Computed values

We ran r²SCAN+D3(BJ) on As2 Ga2 In1 Sb1 (P3m1, no. 156) (remark: doubtful: it includes the strain energy of another functional's geometry) and found that its formation energy is -0.3 eV per atom.

We ran DFT (PBE) on a neutral O vacancy (next to 1 Mg and 3 Zn) in MgZnO2 (P3m1) (36-atom cell, from the pure elements) (remark: doubtful: it includes the strain energy of another functional's geometry) and found that its formation energy is 4.1 eV.

When neutral antisite Ge on the Si sublattice (site 3 of 4) in Ge3 Si2 Sn1 (Cm, no. 8) (cell size N_atoms = 36) is calculated with DFT (PBEsol), the mean outward shift of the defect site's first shell of neighbours is 0.043 Å and the largest shift of a host atom is 0.048 Å.

When the (010) surface of BaSeS (Cc) (7.4 Å film) is calculated with DFT (PBE), the mean distance to the nearest neighbour is 2.575 Å, the distance between the film's outermost nuclei is 5.607 Å and the shortest distance between two atoms is 2.254 Å.

When a neutral Zr-on-Hf antisite in ZrHfS2Se2 (P-3m1) (24-atom cell) is calculated with PBE+D3(BJ), the mean outward shift of the defect site's first shell of neighbours is 0.012 Å and the largest shift of a host atom is 0.012 Å.

When a neutral vacancy on the Mg sublattice in hexagonal perovskite CsMgCl3 (relative to the pure elements, supercell of 30 atoms) is calculated with DFT-LDA (remark: doubtful: it includes the strain energy of another functional's geometry), the formation energy is 8.1 eV.

When a neutral Hf interstitial in monoclinic HfO2 (P21/c, no. 14) (supercell of 24 atoms, under oxygen-rich conditions) is calculated with DFT (PBE), the formation energy is 16.4 eV.

When CsZnF3 (Pm-3m) is calculated with PBEsol+U, the volume is 14 Å³ per atom.